First-principles data

1. alpha-cristobalite SiO2(101) with a surface Cl concentration of 4.9 atoms nm⁻², reaction Mo(CO)6 → Mo(CO)5* + CO, 1.63 nm² cell: r2SCAN+rVV10 Mo-Cl distance at the transition state (a bond that the reaction forms) 3.18 Å, Mo-C distance at the transition state (a bond that the reaction breaks) 3.18 Å, lower bound on the transition state's imaginary frequency 93 cm-1, zero-point correction to the transition-state energy (relative to the separated reactants) -0.04 eV
2. low-density a-InGaZnO4 (ρ = 5.53 g/cm³), O atom (bonded to 3 In and 1 Zn; 3.04 Å from the defect) at an O vacancy holding two H (charge 0; as two H on metals; the missing O was bonded to 2 In and 1 Zn; nearest metals In at 2.0 Å, Zn at 2.1 Å, In at 2.1 Å, Zn at 3.6 Å and Zn at 3.6 Å): DFT-r2SCAN (remark: such values missed their lab check; a learned potential made the glass) quadrupole coupling C_Q of ¹⁷O -1.51 MHz, field-gradient asymmetry η 0.23
3. a-HfO2 (6.7 OH/nm²), reaction O-H* + Hf(NMe2)4 → O-Hf(NMe2)3* + HNMe2 (Hf(NMe2)4 = tetrakis(dimethylamido)hafnium) at a full inhibitor layer of ethanethiol (bound by EtSH + OH* → C2H5S* + H2O; 3.3 per nm²), less one molecule per cell,, 1.19 nm² cell: ωB97M-V//r2SCAN+rVV10 (remark: not checked against measurements; an unconfirmed saddle; one patch of a glass that a learned potential made) transition-state energy (relative to the separated reactants) -1.46 eV, shift of the transition-state energy by the inhibitor (inhibited less uninhibited surface, each at its best site) 0.67 eV
4. *CH3CH2CH2CH → *CH3CH2CH2C + *H on the Al/Sc-terminated Al3Sc(111) facet: r2SCAN+rVV10//rev-vdW-DF2 (remark: not checked against measurements) reaction energy (each species adsorbed separately) 0.57 eV
5. elementary step *SiCl3OC(CH3)(CHC(CH3)(O)) → *acac + *SiCl3 over CoSi2(111) (Si-terminated), acac: acetylacetonate: harmonic transition-state theory on rev-vdW-DF2 (remark: this method missed its lab check on barriers; a lower, chelated state may have been missed; DFT didn't follow the whole path) log10 of the forward rate constant in s⁻¹ (200 °C) -2.2, log10 of the forward rate constant in s⁻¹ (300 °C) 0.4, log10 of the forward rate constant in s⁻¹ (400 °C) 2.2
6. pristine Ru(0001), reaction HfCp(OMe)3 → C8H13HfO3* + H* (by C-H scission; HfCp(OMe)3 = (cyclopentadienyl)trimethoxohafnium) at a full inhibitor layer of aniline (bound by aniline → C6H6N* + ½ H2; 1.9 per nm²), 1.57 nm² cell: optB88-vdW//r2SCAN+rVV10 (remark: not checked against measurements) transition-state energy (relative to the separated reactants) -0.39 eV, activation barrier (from the adsorbed state) 0.66 eV, shift of the transition-state energy by the inhibitor (inhibited less uninhibited surface, each at its best site) 1.42 eV, reaction energy (from the separated reactants to the adsorbed products) -1.21 eV
7. gaseous SiH(OH2), name: aquahydridosilicon: ωB97M-V//ωB97X-D3(BJ) (remark: not checked against measurements) adiabatic ionization energy 6.22 eV
8. Si(100)-(2×1) with every dimer capped by one NH2 and one H, the NH2 groups aligned on one side of the row, O atom (in CO; bonded to C; accepting an H bond from N) of reacted CO (turned into CH2NO (with NH2 from the slab, on Si)), coverage 0.85 per nm²: PBEsol ΔSCF on r2SCAN+rVV10 geometries (remark: other products may be lower; less sure, as electrons probably drifted into a level that the hole pulls down) core-level O 1s binding energy (from the vacuum level of the adsorbate-free surface, calibrated to one measured line) 535.03 eV
9. a Ga dangling bond (backed by three N) near the interface of SiO2 on the polar faces of GaN, 0.7 Å into the GaN from interface 1, the Ga face, (0001), of GaN against SiO2, total charge 0, reaction: Ga• + H2 → Ga-H + H: r2SCAN + transition-state theory with a kT/h prefactor (remark: one path at one site in one model; the released atom ends up bonded, not free; the reactants have a lower arrangement; not checked against measurements) log10 of the zero-point-corrected forward rate per second (at 125 °C) 6.2, log10 of the zero-point-corrected forward rate per second (at 400 °C) 9.2
10. bond scission of adsorbed CH4 that gives CH3* and H* on iridium (111): optB88-vdW//rev-vdW-DF2 (remark: the same calculation in rev-vdW-DF2 missed its lab check) activation barrier from the adsorbed reactant 0.69 eV, energy of the transition state relative to the gas-phase reactant 0.51 eV
11. wurtzite Al0.67Sc0.33N co-doped with Ca on 4.17% of cation sites and O on 4.17% of anion sites, stress-free, one quasi-random Al30Sc16Ca2N46O2 cell: DFT (LDA) static permittivity perpendicular to c (at fixed strain) 9.95, static permittivity along c (at fixed strain) 15.47
12. Al(CH3) overlayer on Mo(110), 1.12 nm² cell: RPBE//rev-vdW-DF2 (remark: not checked against measurements; lies above a mixture of thinner and denser layers in rev-vdW-DF2) mean formation energy per adsorbate (5.3 per nm², against Al(s), CH4(g) and H2(g)) -0.42 eV
13. hydroxyl-covered α-Al2O3(0001) surface bearing 15.3 bridging OH groups nm⁻², reaction O-H* + AlEt3 → O-AlEt2* + C2H6 (first ligand exchange), 1.37 nm² cell: RPBE//r2SCAN+rVV10 (remark: r2SCAN+rVV10 missed its lab check on barriers; a higher saddle may lie on the way) activation barrier (from the adsorbed state) 0.76 eV, transition-state energy (relative to the separated reactants) 0.78 eV, reverse barrier (from the adsorbed products) 1.89 eV
14. first transition state for cleavage of the Y–O bond in the Y2O3 cluster model YF2(H2O)-OY(OH)2(H2O) by HF2⁻ in aqueous solution, 3 further explicit waters, etchant at 1 mol/L, a path on which the metal first binds the new group; at this point: Y-F forms: B3LYP-D4/C-PCM Y-O distance (bond to the leaving group) 2.282 Å, magnitude of the imaginary frequency 88 cm-1, Y-F distance (forming bond) 2.994 Å, angle between the forming bond and the bond to the leaving group 75 degrees
15. α-TeO2 (P41212), interstitial Cu, with the pure elements as reservoirs: r2SCAN with HSE06 band edges (remark: a lower state may be missing; not checked against measurements) formation energy with Fermi level in mid gap 1.24 eV, most stable charge with Fermi level in mid gap 1 e
16. gas-phase reaction SnH2(NHMe2) → SnH2 + HNMe2: a collision-limit estimate on PBE0-D3(BJ) (remark: not checked against measurements) log10 of an upper bound on the high-pressure rate constant in s⁻¹ (200 °C) 5.9, log10 of an upper bound on the high-pressure rate constant in s⁻¹ (300 °C) 7.9, log10 of an upper bound on the high-pressure rate constant in s⁻¹ (400 °C) 9.3
17. pristine Co(0001), reaction MoCp2H2 → MoH(C5H5)2* + H* (MoCp2H2 = bis(cyclopentadienyl)dihydridomolybdenum), 0.84 nm² cell, gas at 10 Pa: transition-state theory on r2SCAN+rVV10 (remark: this method missed its lab check on sticking probabilities; assumes that the H is carried off; crowded by its periodic images; the adsorbed molecule has a nearly broken bond) log10 of the net rate per site in s⁻¹, ignoring competing reactions (150 °C) 4.2, log10 of the net rate per site in s⁻¹, ignoring competing reactions (250 °C) 4.2, log10 of the net rate per site in s⁻¹, ignoring competing reactions (350 °C) 4.1, log10 of the net rate per site in s⁻¹, ignoring competing reactions (450 °C) 4.1
18. dissociation of adsorbed (CH3)3CNH2 into adsorbed CH3C(CH2)(CH3)NH2 and H on NH-precovered Rh(111) (7.9 NH per nm²), 1.01 nm² cell: RPBE//rev-vdW-DF2 (remark: the layer rearranges into a higher form than its reference, and a lower one may exist; the reactant is unbound in this method, so this means little) activation barrier from the adsorbed reactant 2.91 eV